harmonic transition-state theory on r2SCAN+rVV10//rev-vdW-DF2 predicts that N(CH3)2* dissociation to CH3NCH2* + H* on the IrAl(110) surface exposing both Al and Ir (remark: the same calculation in rev-vdW-DF2 missed its lab check on barriers) has a log10 of the forward rate constant in s⁻¹ at 200 °C of 10.6, a log10 of the forward rate constant in s⁻¹ at 300 °C of 11.0, a log10 of the forward rate constant in s⁻¹ at 400 °C of 11.3 and a base-10 logarithm of the per-site reverse rate constant in s⁻¹ at 300 °C and unit coverages of 4.5.
ωB97M-V//ωB97X-D3(BJ) gives gaseous MoO(acac)⁻ (anion of: (acetylacetonato)oxomolybdenum) (remark: spin-contaminated) a 2S+1 (ground state) of 1.
HSE06 on r2SCAN geometries gives an O atom (bonded to 1 In and 2 Ga at 1.83 to 2.16 Å) in amorphous 3:1:2 indium-gallium-zinc oxide (quenched structure 7, no defects) (remark: such values missed their lab check; a learned potential made the glass) a ¹⁷O NMR quadrupolar coupling parameter C_Q of 5.63 MHz.
HSE06 on r2SCAN geometries gives an O atom (bonded to 2 In, 1 Ga and 1 Zn; 3.06 Å from the defect) at interstitial H (charge -1; as a hydroxyl; nearest metals Ga at 2.4 Å, In at 2.5 Å, In at 2.6 Å, In at 2.8 Å and Ga at 3.0 Å) in low-density amorphous InGaZnO4 (4.75 g/cm³) (remark: such values missed their lab check; a learned potential made the glass; it may ionize in a larger cell; metals trap two of the electrons, and in HSE06 such forms are almost never as stable as charge +1) a ¹⁷O NMR quadrupolar coupling parameter C_Q of 2.06 MHz.
r2SCAN+rVV10//rev-vdW-DF2 gives SiHF(ads) → SiF(ads) + H(ads) on the W(110) surface (remark: not checked against measurements) a ΔE_rxn (species adsorbed separately) of -0.53 eV.
HSE06 hybrid DFT predicts that B at the In position in zinc-blende indium antimonide [No. 216] (remark: this method missed its lab check) has an only stable charge state q of 0.00 e.
r2SCAN+rVV10 gives AlCl3 adsorbed on α-cristobalite SiO2(101) with 2.4 OSiMe3 and 2.4 OH per nm² (coverage 0.61 per nm², intact) (remark: distant slab atoms move, so it may depend on the cell's size; one of several forms of this termination) an adsorbate net charge from Bader analysis of 0.03 e and an adsorption-induced vacuum level shift of 0.58 eV.
LAK on r2SCAN geometries predicts that an O atom (bonded to 1 Ga and 2 Zn; 3.71 Å from the defect) at interstitial H (charge -1; as a hydroxyl; nearest metals Ga at 2.3 Å, Zn at 2.4 Å, Zn at 2.5 Å, Ga at 2.6 Å and In at 2.8 Å) in amorphous 1:1:2 indium-gallium-zinc oxide (remark: such values missed their lab check; a learned potential made the glass; metals trap two of the electrons, and in HSE06 such forms are almost never as stable as charge +1; includes a lasting rearrangement of the glass; the sign means little, as η is near 1) has a ¹⁷O NMR quadrupolar coupling parameter C_Q of 4.23 MHz.
rev-vdW-DF2//PBE0-D3(BJ) gives the gas-phase reaction Nb((CH3)3CN)(N(CH3)2)3 → Nb((CH3)3CN)(N(CH3)2)2 + N(CH3)2 (remark: not checked against measurements) an enthalpy change for the reaction at 298 K of 343.0 kJ mol⁻¹.
r2SCAN meta-GGA gives Mo at the Hf position in monoclinic hafnia (lowest-energy structure taken separately for each charge) (remark: not checked against measurements) a relaxation volume ΔV_rel of the +1 charge state, Fermi energy at the valence band edge of -4.6 Å³ and a defect relaxation volume in charge state +1 at EF = E_CBM of -3.7 Å³.
r2SCAN+rVV10 gives monoclinic (P21/c) HfO2 with La on 3.12% of cation sites and F on 1.56% of anion sites (fully relaxed, single Hf31LaO63F SQS) a CN_eff(F) of 2.8 and a d_mean(F), bond length of 2.187 Å.
GGA-PBEsol predicts that polar orthorhombic (Pca21) ZrO2 with Ge on 6.25% of the cation sites ((111) film at +1% biaxial strain, one quasi-random Zr30Ge2O64 cell, single domain, axis 1 the long one and 3 along the polarization as counted from fluorite) (remark: not checked against measurements) has a stiffness matrix element C11 of 274 GPa, a stiffness matrix element C22 of 353 GPa, a stiffness matrix element C33 of 361 GPa, a stiffness matrix element C23 of 125 GPa, a stiffness matrix element C13 of 86 GPa and a stiffness matrix element C12 of 107 GPa.
B2GP-PLYP-D3(BJ)//ωB97X-D3(BJ) predicts that dissociative electron ionisation of an isolated ScF molecule (products: Sc, F⁺, 2 e⁻) (remark: not checked against measurements) has a thermodynamic threshold (T = 0 K) of 23.49 eV.
RPBE on rescaled r2SCAN geometries gives O bound to the Ti vacancy in Ti2AlC [No. 194] (remark: not checked against measurements; the lone vacancy reconstructs, with one Al atom moved from its own site to a site of Ti) a log₁₀ cv for 50% O trapping at 100 °C (cv in vacancies per host atom) of -10.0, a log₁₀ cv for 50% O trapping at 400 °C (cv in vacancies per host atom) of -5.8 and a log₁₀ cv for 50% O trapping at 800 °C (cv in vacancies per host atom) of -3.9.
r2SCAN+rVV10 gives the reaction Cl* + Si2H6 → H* + SiH2(SiH3)Cl on Si(100)-(2×1):Cl with one Cl per dimer atom (1.18 nm² periodic slab model) (remark: this method missed its lab check on barriers) a ΔE‡ relative to the separated reactants of 1.35 eV.
HSE06 on r2SCAN geometries predicts that a Zn atom (bonded to 4 O; 3.84 Å from the defect) at an O vacancy (charge +2; the missing O was bonded to 3 In and 2 Zn; nearest metals Zn at 2.2 Å, In at 2.4 Å, In at 2.4 Å, Zn at 2.4 Å and In at 2.6 Å) in amorphous In-Zn oxide (In:Zn = 1:2) (remark: such values missed their lab check; a learned potential made the glass) has a ⁶⁷Zn NQCC (C_Q) of 31.6 MHz.
r2SCAN+rVV10 gives EtCOOH adsorbed on Ru(0001), with a quarter layer of O in hcp hollows (2×2) (not dissociated, surface concentration 0.99E14 cm-2) a surface deformation energy of 0.05 eV, a molecular deformation energy on adsorption of 0.16 eV, an interaction term of the adsorption energy, with adsorbate and surface in their deformed geometries of -1.69 eV and a dispersion component of the adsorption energy from the nonlocal correlation functional of -0.39 eV.
optB88-vdW//rev-vdW-DF2 predicts that the elementary step Mo(N(CH3)2)(NH2)* → Mo(NH2)* + N(CH3)2* over β-Mo2N(001) with mixed Mo/N termination (remark: this method puts whole depositions too far uphill) has a ΔE_rxn (species adsorbed separately) of 1.05 eV.
HSE06 on r2SCAN geometries predicts that an O atom (bonded to 3 In and 1 Zn at 2.05 to 2.22 Å) in amorphous In-Ga-Zn oxide (In:Ga:Zn = 10:1:1) (defect-free, quenched sample 2) (remark: such values missed their lab check; a learned potential made the glass) has a ¹⁷O NMR quadrupolar coupling parameter C_Q of -2.42 MHz.
harmonic transition-state theory on optB88-vdW//rev-vdW-DF2 gives *Ta(NH2)F → *Ta(HF)(NH) on ε-TaN(10-11) (N-terminated) (remark: the same calculation in rev-vdW-DF2 missed its lab check on barriers) a log10 of the forward rate constant in s⁻¹ at 200 °C of -12.4, a log10 of the forward rate constant in s⁻¹ at 300 °C of -7.8, a log10 of the forward rate constant in s⁻¹ at 400 °C of -4.5 and a log10 kb(300 °C) in s⁻¹, backward reaction of 9.9.
detailed balance with unit sticking on optB88-vdW//rev-vdW-DF2 gives CH3CH2C(O)CHCHCCH adsorbed on the Mo(110) surface (remark: the same calculation in rev-vdW-DF2 missed its lab check on binding energies) a common logarithm of the desorption rate coefficient k_des in s⁻¹ at 200 °C of -43.0, a common logarithm of the desorption rate coefficient k_des in s⁻¹ at 300 °C of -31.9 and a common logarithm of the desorption rate coefficient k_des in s⁻¹ at 400 °C of -24.1.
harmonic transition-state theory on optB88-vdW//rev-vdW-DF2 predicts that the reaction CHC* → CH* + C* on Al/Rh-terminated RhAl(110) (remark: the same calculation in rev-vdW-DF2 missed its lab check on barriers) has a log10 of the forward rate constant in s⁻¹ at 200 °C of -10.2, a log10 of the forward rate constant in s⁻¹ at 300 °C of -6.2, a log10 of the forward rate constant in s⁻¹ at 400 °C of -3.3 and a base-10 logarithm of the per-site reverse rate constant in s⁻¹ at 300 °C and unit coverages of 6.3.
ωB97M-V//ωB97X-D3(BJ) gives the gas-phase dissociation RuCp(SiH3)(CO)2 → RuCp(CO)2 + SiH3 (remark: not checked against measurements) a bond dissociation energy at 0 K of 3.15 eV.
transition-state theory on r2SCAN+rVV10 gives the reaction O-H* + MoO2Cl2 → O-MoO2Cl* + HCl at a full inhibitor layer of bis(dimethylamino)dimethylsilane (bound by SiMe2(NMe2)2 + H* → SiC4H12N* + C2H7N; 3.1 per nm²), less one molecule per cell, on OH-terminated amorphous Ta2O5 (4.7 OH nm⁻²) (10 Pa gas pressure, 1.27 nm² cell) (remark: not checked against measurements; one patch of a glass that a learned potential made; the slab has a lower form; with estimated vibrations) a log10(net TOF / s⁻¹) at 250 °C, without competing reactions of 0.9, a log10(net TOF / s⁻¹) at 400 °C, without competing reactions of 0.5 and a log10(net TOF / s⁻¹) at 550 °C, without competing reactions of 0.3.
harmonic transition-state theory on RPBE//rev-vdW-DF2 gives the reaction Ir(EtCp)(cod)* → Ir(cyclo[C(CHCH3)CHCHCHCH])(cod)* + H* on Si-terminated IrSi(011) (axes b < a < c) (cod: 1,5-cyclooctadiene) (remark: the barrier may be too low, as DFT didn't follow the whole path; the barrier may be far too high, as the path may not begin at the reactant's lowest pose) a base-10 logarithm of the per-site reverse rate constant in s⁻¹ at 300 °C and unit coverages of 6.4 and a log10 γ at 300 °C, γ = reaction probability per gas-surface collision of -14.0.
ωB97M-V//ωB97X-D3(BJ) predicts that gaseous Re(OH)2 (name: dihydroxorhenium) (remark: a ground state's spin is unsure) has a 2S+1 (ground state) of 4.
r2SCAN+rVV10 predicts that a neutral P atom on N's site in H-covered AlN(0001)-2×2 with N adatoms (computational cell spanning 1.00 nm^2) (remark: its k-points omit Γ, so the gap may be too wide) has a theoretical gap of the thin slab with its surface states (with P in an adatom's place) of 3.71 eV and a theoretical gap of the thin slab with its surface states (with P in the second atomic layer) of 4.22 eV.
optB88-vdW//rev-vdW-DF2 gives Mo(PF3) bound to the silicon-terminated (10-11) face of hexagonal-phase MoSi2 (remark: the same calculation in rev-vdW-DF2 missed its lab check) a formation energy (reference phases: Mo(s), HF(g), PH3(g), H2(g)) of -1.77 eV.
PBE0-D3(BJ)/SMD//B3LYP-D4 gives the aqueous oxidation of the Ga-P bond of Ga(OH)2(H2O)-PH2 (a cluster model of GaP) by Br2 (3 further explicit waters, etchant at 1 mol/L, multistep oxidation) (remark: this method missed its lab check; no saddle was found, so a constrained structure stands in for it; in ωB97M-V/SMD it lies below a neighboring minimum, so is no barrier from that side; includes the metal's uptake of water; the metal may hold too few waters) a Gibbs energy of the first transition state relative to the separated reactants (P-Br forms and Br-Br breaks, 25 °C) of -0.8 kJ/mol.
r2SCAN-D4//ωB97X-D3(BJ) gives the gas-phase reaction Al(CH3CH(CH3)O)(CH3)2 + cyclo[NHSiH2NHSiH2] → Al(NHSiH2NHSiH2CH3)(CH3CH(CH3)O)(CH3) (second reactant: a molecular model of a silazane ring of two Si; surface modeled: silicon nitride) (remark: not checked against measurements; the new group bends back onto the metal, which a surface may not allow; a structure keeps a stray imaginary mode) a molar reaction enthalpy ΔrH at T = 298 K of -168.9 kJ mol⁻¹.
HSE06-D3(BJ)//r2SCAN+rVV10 predicts that WF6 adsorbed on a full inhibitor layer of bis(dimethylamino)dimethylsilane (bound by SiMe2(NMe2)2 + H* → SiC4H12N* + C2H7N; 1.8 per nm²), less one molecule per cell, on OH-terminated amorphous Al2O3 (7.2 OH nm⁻²) (1.11 nm² periodic slab model) (remark: not checked against measurements; includes a rearrangement of the surface; one patch of a glass that a learned potential made; the slab has a lower form) has a non-dissociative adsorption energy (negative if bound) of -1.05 eV.
GGA-PBEsol predicts that a freestanding 0.42 nm thick membrane with (110) surface orientation, made of platinum (Pt) [No. 225] (number of atomic layers: 3, T: 300 K, transport axis: [1-10]) (remark: not checked against measurements) has a width-normalised Sharvin conductance GSh/W of 9.75 G₀/nm, a conductance per unit cross-section in the ballistic limit of 1.82 ×10¹⁵ S/m², a ballistic G/A as a fraction of the bulk value of 0.851, a conductivity relative to bulk at the same constant relaxation time of 0.901 and a G↑/(G↑ + G↓) in the ballistic limit (↑ = majority spin) of 47 %.